Relaxed structures from a DFT study of interstitial O near the interface of SiO2 on 4H-SiC(11-20)

They can include metastable forms and reference structures, such as a clean host or a free molecule. Learned potentials proposed many of the starting structures, and made any amorphous part.

A periodic cell (C80H4O57Si106), relaxed in r2SCAN:
247
Lattice="10.6618 0 0 0 10.0772 0 0.455 0.5969 26.1351" pbc="T T T"
C 8.044 2.103 0.51
Si 2.752 0.159 0.6
C 2.786 2.084 0.571
C 4.506 7.08 0.649
C 6.356 9.51 0.621
Si 8.056 0.218 0.703
Si 4.527 5.192 0.704
C 9.993 7.223 0.747
Si 6.3 7.616 0.652
Si 0.981 2.646 0.758
Si 6.283 2.723 0.759
C 0.898 4.543 0.787
C 6.299 4.595 0.804
Si 9.881 5.352 0.768
C 1.029 9.516 0.753
Si 1.116 7.673 0.888
Si 8.982 2.736 2.116
Si 0.079 0.189 2.218
Si 5.407 0.157 2.167
Si 3.66 2.679 2.17
C 3.653 4.566 2.243
C 7.227 7.116 2.225
Si 3.68 7.727 2.238
Si 9.001 7.784 2.232
C 3.63 9.63 2.192
C 8.964 9.672 2.232
C 5.424 2.048 2.266
C 0.085 2.073 2.27
C 8.989 4.63 2.262
Si 1.878 5.179 2.282
Si 7.211 5.232 2.294
C 1.943 7.051 2.377
Si 2.767 0.19 3.745
C 2.765 2.082 3.747
C 8.104 2.11 3.726
C 6.323 9.636 3.739
Si 8.094 0.217 3.76
Si 0.982 2.703 3.791
Si 6.321 2.702 3.779
C 0.988 4.585 3.823
C 6.32 4.593 3.815
Si 4.548 5.22 3.775
Si 9.879 5.233 3.795
C 4.576 7.122 3.778
C 9.881 7.137 3.79
Si 1.002 7.744 3.822
Si 6.345 7.752 3.762
C 0.992 9.633 3.771
Si 0.11 0.2 5.314
Si 5.441 0.198 5.293
C 0.107 2.091 5.339
C 5.443 2.091 5.329
Si 3.663 2.714 5.292
Si 8.995 2.724 5.291
C 3.666 4.605 5.326
C 8.996 4.611 5.336
Si 1.89 5.234 5.335
Si 7.219 5.238 5.33
C 7.226 7.135 5.319
Si 3.675 7.756 5.309
Si 8.998 7.765 5.317
C 3.664 9.645 5.304
C 8.99 9.657 5.314
C 1.897 7.131 5.357
Si 2.785 0.208 6.849
Si 6.342 7.769 6.849
Si 8.114 0.214 6.853
C 2.784 2.103 6.851
C 8.114 2.108 6.855
Si 1.004 2.726 6.866
Si 6.336 2.727 6.859
C 1.008 4.615 6.88
C 6.339 4.617 6.875
Si 4.563 5.246 6.855
Si 9.894 5.249 6.86
C 4.566 7.142 6.858
C 9.895 7.147 6.866
Si 1.009 7.77 6.871
C 1.006 9.657 6.869
C 6.336 9.657 6.851
Si 5.458 0.219 8.394
Si 10.787 0.223 8.409
C 5.456 2.114 8.414
C 10.785 2.115 8.422
Si 3.678 2.734 8.385
Si 9.008 2.739 8.397
C 3.684 4.625 8.406
C 9.014 4.628 8.405
Si 1.908 5.253 8.405
Si 7.238 5.258 8.398
C 1.908 7.151 8.415
C 7.237 7.154 8.397
Si 3.686 7.776 8.392
Si 9.011 7.781 8.395
C 3.68 9.663 8.406
C 9.009 9.67 8.407
Si 8.13 0.232 9.947
C 2.795 2.119 9.932
C 6.362 4.636 9.947
Si 4.587 5.263 9.936
Si 9.914 5.265 9.929
C 4.588 7.159 9.934
C 9.907 7.164 9.941
Si 1.016 7.796 9.932
Si 6.361 7.791 9.929
C 6.352 9.678 9.946
Si 2.801 10.303 9.95
C 8.125 2.126 9.956
Si 1.016 2.744 9.956
Si 6.349 2.747 9.95
C 1.03 4.634 9.953
C 1.02 9.681 9.967
C 5.464 2.138 11.508
C 10.783 2.136 11.521
Si 3.687 2.748 11.457
Si 9.014 2.76 11.492
C 3.713 4.639 11.485
C 9.044 4.649 11.474
Si 1.941 5.265 11.476
Si 7.262 5.272 11.472
C 1.937 7.17 11.46
C 7.258 7.172 11.475
Si 3.707 7.792 11.462
Si 9.045 7.808 11.481
C 3.701 9.674 11.512
C 9.027 9.692 11.499
Si 5.476 10.325 11.491
Si 10.8 10.324 11.514
C 2.759 2.109 12.947
Si 1.03 2.78 13.049
C 1.089 4.654 13.033
C 6.401 4.661 13.032
Si 4.615 5.245 13.034
Si 9.969 5.302 12.982
C 4.6 7.152 12.994
C 9.962 7.192 13.023
Si 1.05 7.849 12.998
Si 6.402 7.843 13.005
C 6.374 9.717 13.024
C 8.117 2.141 13.056
Si 6.355 2.768 13.061
C 1.028 9.712 13.088
Si 2.796 10.316 13.051
Si 8.16 10.319 13.057
C 2.233 7.104 14.237
Si 3.607 2.673 14.464
Si 9.011 2.851 14.509
C 9.083 4.731 14.508
Si 2.056 5.286 14.53
Si 7.337 5.405 14.495
C 7.294 7.266 14.522
C 5.39 2.111 14.594
C 10.754 2.195 14.594
C 3.784 4.551 14.594
Si 3.853 7.841 14.592
Si 9.061 7.817 14.568
C 3.764 9.683 14.593
C 9.102 9.667 14.57
Si 5.531 10.305 14.606
Si 10.808 10.379 14.642
H 8.568 10.02 15.461
H 2.865 2.288 15.666
O 6.489 5.105 15.841
O 1.048 5.352 15.801
O 0.423 2.715 15.944
O 5.547 2.781 15.883
Si 10.075 5.479 15.932
O 9.738 7.077 15.888
O 4.783 7.372 15.85
O 6.271 9.537 15.86
Si 5.057 4.37 16.001
Si 6.35 7.89 16.031
O 3.425 10.075 15.964
O 8.554 2.475 16.054
O 0.843 10.036 16.064
Si 9.799 2.982 17.014
Si 2.17 9.841 17.015
O 9.702 4.611 17.242
O 4.504 4.755 17.436
O 6.993 7.474 17.44
O 2.006 8.238 17.421
O 9.922 2.275 18.404
O 3.613 2.649 18.489
Si 4.569 3.914 18.829
Si 2.925 1.25 18.957
Si 2.03 7.727 18.989
Si 7.31 7.985 18.966
O 8.839 8.513 18.955
O 6.112 3.574 19.174
O 6.14 9.059 19.268
O 3.573 8.06 19.363
O 1.839 6.189 19.47
O 0.81 8.57 19.648
O 4.146 0.466 19.678
O 1.765 1.579 20.006
Si 9.662 2.058 20.02
O 4.058 4.903 19.979
Si 9.96 9 20.047
Si 4.679 9.069 19.972
O 7.167 6.889 20.129
O 9.852 0.483 20.193
O 8.092 2.338 20.308
Si 6.892 3.357 20.6
Si 2.695 5.435 20.674
O 10.639 2.872 20.951
O 7.567 4.677 21.25
O 1.968 4.182 21.316
Si 1.645 2.543 21.398
O 9.602 8.405 21.485
O 4.786 8.628 21.517
O 5.785 2.896 21.646
Si 7.112 6.171 21.586
O 3.313 2.075 21.828
O 3.081 6.549 21.815
O 5.625 6.236 22.217
Si 4.415 7.295 22.366
Si 4.697 2.174 22.59
O 8.053 6.866 22.717
O 1.146 2.029 22.934
Si 8.804 8.297 22.868
O 5.53 0.835 23.058
O 7.73 9.477 23.177
Si 6.901 0.616 23.889
O 7.83 1.959 23.916
O 4.291 7.792 23.902
O 4.518 3.009 23.988
O 9.954 3.565 23.978
O 9.967 8.249 24.008
Si 0.807 2.997 24.147
O 2.115 4 24.364
O 7.554 4.528 24.422
Si 8.538 3.204 24.678
Si 3.57 3.684 25.078
Si 3.894 8.32 25.361
Si 10.227 8.977 25.411
O 6.335 10.432 25.419
O 4.235 5.112 25.543
Si 7.749 5.761 25.484
O 7.422 7.392 25.472
O 0.913 9.936 25.53
O 3.784 9.958 25.468
O 9.1 10.128 25.531
O 0.684 2.44 25.683
H 5.946 2.88 25.745
O 9.363 5.616 25.654
O 2.411 7.718 25.722
H 1.875 5.529 26.046

A periodic cell (C160H8O115Si212), relaxed in HSE06:
495
Lattice="10.6618 10.0772 0 -10.6618 10.0772 0 0.455 0.5969 26.1351" pbc="T T T"
C -2.562 12.195 0.549
C 8.094 12.192 0.547
C -4.253 9.524 0.619
C 6.409 9.518 0.622
Si -7.873 10.231 0.643
Si 2.794 10.229 0.637
C -7.867 12.154 0.636
C 2.822 12.152 0.595
Si 4.565 5.181 0.737
C -6.118 7.077 0.665
C 4.542 7.071 0.667
Si -4.326 7.624 0.674
Si 6.335 7.619 0.676
Si -2.551 10.29 0.732
Si 8.11 10.287 0.732
Si 4.566 15.265 0.735
Si 1.001 2.637 0.803
C 0.924 4.533 0.808
C -4.332 4.597 0.84
Si -0.748 5.355 0.81
C -0.619 7.223 0.754
C -9.592 9.514 0.766
C 1.073 9.513 0.763
Si 1.019 12.711 0.773
Si -4.338 12.804 0.786
Si 6.323 12.804 0.788
C 0.931 14.608 0.79
C -4.331 14.673 0.84
Si -0.743 15.43 0.804
C -0.617 17.299 0.753
Si 1.166 7.67 0.909
Si 1.169 17.748 0.905
Si 0.119 0.169 2.239
Si -1.653 2.728 2.157
C -3.396 7.109 2.231
C 7.267 7.106 2.231
Si -1.621 7.773 2.245
C -6.993 9.615 2.208
C 3.67 9.614 2.204
C -1.652 9.659 2.242
C 9.008 9.657 2.243
Si -5.219 10.225 2.17
Si 0.121 10.248 2.233
Si 5.444 10.223 2.17
Si -6.975 12.744 2.21
Si 3.693 12.743 2.193
Si -1.645 12.806 2.151
Si -1.619 17.848 2.245
C 0.102 2.053 2.287
C -1.642 4.62 2.287
C 3.678 4.55 2.257
Si -3.417 5.226 2.326
Si 1.907 5.162 2.307
Si -6.946 7.712 2.257
Si 3.715 7.71 2.259
C -5.209 12.113 2.27
C 0.116 12.132 2.267
C 5.455 12.112 2.271
C 3.68 14.627 2.251
C -1.637 14.697 2.284
Si 1.908 15.237 2.298
Si -3.415 15.301 2.325
C 1.98 7.031 2.387
C 1.981 17.107 2.383
C -4.308 9.616 3.731
C 6.354 9.614 3.731
C 2.79 12.134 3.745
C -2.532 12.165 3.729
C 8.126 12.164 3.733
Si 1.007 2.678 3.81
C -4.317 4.571 3.825
C 1.013 4.559 3.833
Si -0.753 5.213 3.819
Si 4.577 5.199 3.792
C -6.05 7.098 3.78
C -0.747 7.114 3.79
C 4.612 7.097 3.781
Si -4.285 7.732 3.772
Si 1.034 7.719 3.833
Si 6.378 7.731 3.772
C -9.637 9.607 3.773
C 1.025 9.608 3.769
Si -7.864 10.243 3.759
Si 2.798 10.242 3.754
Si -2.538 10.272 3.768
Si 8.123 10.271 3.769
C -7.874 12.134 3.759
Si -4.315 12.758 3.791
Si 1.01 12.755 3.797
Si 6.346 12.758 3.792
C -4.315 14.647 3.825
C 1.015 14.637 3.825
Si -0.751 15.29 3.816
Si 4.576 15.276 3.789
C -0.746 17.191 3.79
Si 1.035 17.795 3.831
Si 0.132 0.166 5.315
C 0.125 2.056 5.337
Si -1.647 2.692 5.3
C -1.644 4.579 5.339
C 3.688 4.572 5.325
Si -3.419 5.207 5.342
Si 1.914 5.202 5.347
C -3.407 7.103 5.313
C 7.256 7.103 5.313
Si -6.961 7.722 5.311
Si -1.637 7.733 5.321
Si 3.701 7.722 5.311
C -6.973 9.611 5.297
C -1.649 9.624 5.304
C 3.689 9.611 5.294
C 9.013 9.623 5.304
Si -5.199 10.243 5.289
Si 0.132 10.244 5.31
Si 5.463 10.242 5.288
C -5.2 12.135 5.322
C 0.126 12.134 5.325
C 5.461 12.135 5.321
Si -6.978 12.759 5.303
Si -1.646 12.769 5.296
Si 3.684 12.759 5.294
C 3.687 14.649 5.322
C -1.643 14.656 5.337
Si -3.418 15.284 5.342
Si 1.915 15.279 5.342
Si -1.636 17.81 5.32
C 1.925 7.097 5.352
C 1.925 17.174 5.352
C -6.072 7.099 6.842
C 4.59 7.098 6.841
Si -4.299 7.726 6.844
Si 6.363 7.726 6.843
C -4.308 9.615 6.832
C 1.023 9.614 6.847
C 6.354 9.614 6.83
Si -7.861 10.243 6.84
Si -2.533 10.249 6.842
Si 2.8 10.243 6.835
Si 8.129 10.249 6.842
C -7.866 12.137 6.841
C -2.535 12.142 6.839
C 2.796 12.137 6.832
C 8.127 12.142 6.841
Si 1.019 2.684 6.869
C -4.306 4.574 6.869
C 1.025 4.572 6.877
Si -0.748 5.208 6.865
Si 4.583 5.204 6.858
C -0.743 7.105 6.854
Si 1.032 7.725 6.87
C -9.638 9.614 6.852
Si -4.311 12.762 6.858
Si 1.019 12.762 6.857
Si 6.351 12.762 6.856
C -4.306 14.651 6.87
C 1.026 14.65 6.872
Si -0.748 15.286 6.863
Si 4.582 15.281 6.855
C -0.742 17.182 6.853
Si 1.033 17.803 6.871
C 0.13 2.063 8.408
Si -1.644 2.689 8.385
C -1.636 4.577 8.393
C 3.695 4.572 8.393
Si -3.411 5.207 8.396
Si 1.922 5.205 8.405
C -3.405 7.102 8.377
C 1.927 7.1 8.396
C 7.258 7.102 8.376
Si -6.961 7.723 8.374
Si -1.632 7.728 8.386
Si 3.701 7.722 8.373
C -6.972 9.611 8.376
C -1.644 9.617 8.378
C 3.69 9.611 8.371
C 9.019 9.617 8.377
Si -5.198 10.244 8.376
Si 0.132 10.247 8.384
Si 5.464 10.244 8.373
C -5.199 12.138 8.395
C 0.129 12.14 8.393
C 5.462 12.138 8.391
Si -6.976 12.76 8.378
Si -1.645 12.766 8.382
Si 3.686 12.76 8.371
C 3.695 14.649 8.389
C -1.636 14.653 8.391
Si -3.41 15.284 8.396
Si 1.921 15.283 8.402
C 1.927 17.178 8.397
Si -1.631 17.805 8.384
Si 0.133 20.324 8.39
Si 1.021 2.687 9.95
C -4.296 4.574 9.931
C 1.036 4.574 9.942
Si -0.738 5.208 9.92
Si 4.593 5.202 9.926
C -6.063 7.095 9.896
C -0.731 7.103 9.915
C 4.601 7.095 9.893
Si -4.289 7.726 9.91
Si 1.04 7.725 9.925
Si 6.374 7.726 9.908
C -9.641 9.62 9.928
C -4.31 9.616 9.913
C 1.02 9.616 9.92
C 6.353 9.616 9.909
Si -7.864 10.241 9.915
Si -2.534 10.246 9.913
Si 2.797 10.239 9.909
Si 8.129 10.247 9.911
C -7.866 12.133 9.905
C -2.538 12.141 9.921
C 2.793 12.132 9.896
C 8.125 12.141 9.92
Si -4.312 12.763 9.936
Si 1.02 12.765 9.928
Si 6.35 12.763 9.931
C -4.295 14.651 9.932
C 1.036 14.652 9.939
Si -0.738 15.285 9.917
Si 4.591 15.279 9.923
C -0.73 17.18 9.913
Si 1.04 17.805 9.928
C -1.62 4.578 11.45
C -3.372 7.104 11.434
C 1.941 7.098 11.448
C 7.292 7.104 11.433
Si -6.949 7.711 11.424
Si 3.715 7.708 11.419
C -1.648 9.622 11.446
C 3.687 9.599 11.443
C 9.015 9.623 11.443
Si 5.45 10.25 11.443
Si -5.21 10.251 11.45
Si -6.982 12.755 11.435
Si 3.676 12.754 11.425
C -1.618 14.656 11.448
Si -1.601 17.814 11.449
C 0.12 2.08 11.507
Si -1.649 2.691 11.455
C 3.707 4.559 11.462
Si -3.398 5.207 11.459
Si 1.941 5.206 11.473
Si -1.603 7.734 11.452
C -6.975 9.602 11.45
Si 0.128 10.251 11.456
C -5.203 12.143 11.482
C 5.452 12.142 11.47
C 0.116 12.15 11.471
Si -1.652 12.769 11.456
C 3.703 14.636 11.457
Si -3.395 15.284 11.458
Si 1.938 15.285 11.474
C 1.938 17.179 11.455
Si 0.128 20.335 11.467
C -6.002 7.034 12.891
C 4.665 7.032 12.885
Si -4.268 7.74 12.944
Si 6.395 7.741 12.941
C -7.916 12.113 12.912
C 2.741 12.105 12.903
C -4.277 4.57 13.011
C 1.093 4.62 13.043
Si -0.702 5.23 12.961
Si 4.612 5.156 13.005
C -0.696 7.112 12.992
Si 1.087 7.736 12.996
C -4.345 9.631 12.979
C 1.011 9.609 12.987
C 6.314 9.63 12.971
Si -7.887 10.233 12.983
Si -2.565 10.233 12.98
Si 2.775 10.224 12.975
Si 8.091 10.231 12.971
C -2.547 12.132 13.004
C 8.096 12.127 12.983
Si -4.31 12.763 13.037
Si 1.021 12.787 12.993
Si 6.344 12.765 13.021
C -4.269 14.647 13.012
C 1.086 14.687 13.046
Si 4.603 15.233 13.001
Si -0.699 15.315 12.957
C -0.696 17.196 12.989
Si 1.084 17.823 13.004
C 1.009 19.699 12.999
Si 1.027 2.723 13.056
Si -1.675 2.733 14.432
Si -6.795 7.683 14.386
Si 3.874 7.682 14.379
C 8.995 9.566 14.449
Si -7.077 12.671 14.434
Si 3.594 12.662 14.421
C -1.618 4.612 14.467
Si -3.369 5.302 14.487
C -3.39 7.162 14.488
C 2.095 7.201 14.511
C 7.269 7.168 14.49
Si -1.631 7.702 14.514
C -6.938 9.525 14.477
C 3.726 9.524 14.472
C -1.662 9.56 14.454
Si 0.054 10.197 14.489
Si 10.704 10.223 14.496
C 0.089 12.098 14.524
C 5.385 12.121 14.539
Si -1.647 12.838 14.455
C -1.604 14.709 14.464
Si -3.36 15.386 14.482
C 2.086 17.285 14.522
Si -1.635 17.791 14.508
C 0.07 2.043 14.583
C 3.743 4.496 14.599
Si 2.008 5.325 14.589
Si -5.206 10.22 14.567
Si 5.456 10.225 14.557
C -5.289 12.117 14.56
C 3.727 14.568 14.584
Si 1.992 15.402 14.603
H -2.144 9.94 15.362
H 8.501 9.941 15.353
H 2.985 12.105 15.635
H -7.767 12.155 15.631
O -5.895 7.268 15.72
O 4.769 7.267 15.716
O 0.727 12.628 15.694
O -4.228 5.018 15.847
O 0.97 5.065 15.811
O -0.954 6.925 15.836
O 0.578 9.437 15.83
O -7.595 9.48 15.783
O -4.451 9.464 15.818
O 3.074 9.47 15.78
O 6.207 9.474 15.813
O 5.506 12.771 15.832
O -4.204 15.08 15.844
O 0.958 15.192 15.844
O -0.961 17.03 15.835
O 0.57 19.55 15.844
Si -0.635 5.319 15.897
Si 1.807 8.394 15.94
O -2.251 12.501 15.948
O -5.17 12.758 15.858
Si -0.648 15.422 15.904
Si 1.791 18.493 15.947
O 0.349 2.442 15.968
Si -4.36 7.819 15.957
Si 6.299 7.831 15.96
O 8.472 12.421 15.957
Si -5.64 14.347 15.996
Si 5 14.349 15.976
Si -0.957 2.818 16.928
O 0.133 12.173 16.936
O -1.046 4.436 17.201
Si -1.302 12.976 17.181
O -1.137 14.596 17.214
O 1.687 7.593 17.323
O 1.665 17.717 17.346
O -3.72 7.483 17.412
O 6.916 7.512 17.429
O 4.369 14.655 17.416
O 4.467 4.571 17.468
O -0.944 2.096 18.335
O -1.866 12.46 18.558
Si 1.746 7.745 18.925
Si -3.5 8.104 18.903
Si 7.138 8.122 18.925
Si 1.704 17.899 18.945
O -2.061 8.856 18.96
O 8.581 8.865 18.996
Si -6.073 14.287 19.029
Si 4.532 14.346 18.984
O -4.813 9.022 19.14
O 3.312 8.025 19.209
O -7.384 8.053 19.242
O 5.839 9.059 19.186
O 0.622 8.834 19.342
O -6.838 12.919 19.304
O 4.042 12.86 19.288
O 0.6 19.022 19.334
O 6.083 14.452 19.398
O -4.529 14.117 19.465
O -6.902 10.448 19.581
O 3.654 10.426 19.631
O 1.459 6.396 19.782
O 1.359 16.585 19.832
Si -1.341 2.148 19.896
O 3.867 5.34 19.912
Si -6.258 9.023 19.853
Si 4.376 9.032 19.868
O 3.661 15.364 19.855
Si -0.823 9.208 19.961
Si -0.849 19.309 20.002
O 7.173 7.043 20.122
O -3.457 7.069 20.132
Si -1.561 12.21 20.112
O 7.775 12.595 20.101
O 1.714 12.137 20.248
O 1.66 1.868 20.321
O -0.904 10.773 20.289
Si -7.404 11.779 20.262
Si 3.293 11.833 20.251
O 9.636 10.762 20.446
O -0.476 3.215 20.743
O -0.542 13.285 20.743
Si 6.868 13.799 20.652
Si 2.532 5.663 20.762
O -2.995 12.376 20.82
Si 2.419 15.799 20.78
Si -3.886 13.716 20.9
Si 1 2.951 21.323
O 1.836 4.332 21.338
Si 0.952 13.087 21.303
O -2.933 4.88 21.355
O -0.947 8.498 21.397
O -6.08 8.668 21.417
O 4.531 8.675 21.433
O 1.665 14.529 21.412
O -2.996 14.947 21.405
O -0.919 18.528 21.404
Si -3.488 6.37 21.588
Si -3.508 16.456 21.596
O -6.951 11.785 21.808
O 3.724 11.868 21.805
O 5.83 13.3 21.76
O 3.01 6.591 22.006
O -5.055 13.478 21.964
O 3.018 16.695 21.994
O -5.006 6.392 22.161
O 5.65 6.425 22.184
Si -6.267 7.383 22.381
Si 4.372 7.387 22.393
O -2.545 7.039 22.712
Si -5.749 12.264 22.75
Si 5.003 12.284 22.677
O -2.546 17.113 22.71
O 1.013 2.333 22.825
Si -1.678 8.392 22.823
O 0.994 12.405 22.783
Si -1.666 18.457 22.825
O -4.754 11.043 23.01
O 5.895 11 23.016
O -2.68 9.605 23.155
O 7.996 9.597 23.154
O -6.287 7.895 23.91
O 4.357 7.892 23.92
Si 7.188 10.745 23.95
Si -3.472 10.765 23.949
O -0.537 8.299 23.974
O -2.57 12.11 23.979
O 8.066 12.108 23.966
O 4.536 12.988 24.041
O -0.533 18.366 23.982
O -0.638 3.776 24.082
O -0.619 13.86 24.082
Si 0.843 3.155 24.201
O -6.268 12.828 24.151
Si 0.858 13.218 24.172
O 2.193 4.058 24.395
O 2.227 14.096 24.358
O -3.077 4.563 24.469
O -3.069 14.636 24.471
Si -2.03 3.306 24.782
Si -2.009 13.389 24.788
Si 3.641 13.74 25.135
Si 3.59 3.656 25.186
Si -6.713 8.349 25.39
Si 3.943 8.346 25.398
Si -0.364 8.98 25.422
O -4.185 10.478 25.404
O 6.477 10.469 25.407
Si -0.365 19.057 25.425
Si -2.898 5.791 25.538
O -3.219 7.409 25.486
O 7.441 7.407 25.486
O -6.801 9.985 25.507
O 3.862 9.981 25.503
O 9.142 10.11 25.55
Si -2.898 15.867 25.537
O 4.324 5.064 25.556
O 0.963 9.951 25.555
O -1.516 10.111 25.552
O 0.767 12.527 25.64
O 4.317 15.164 25.552
O 0.958 20.033 25.559
O 0.751 2.46 25.664
O -1.291 5.646 25.711
O 2.46 7.738 25.73
O -1.29 15.723 25.71
O 2.463 17.821 25.721
H -4.651 12.969 25.751
H 6.008 12.968 25.756
H 1.901 5.525 26.07
H 1.909 15.605 26.054
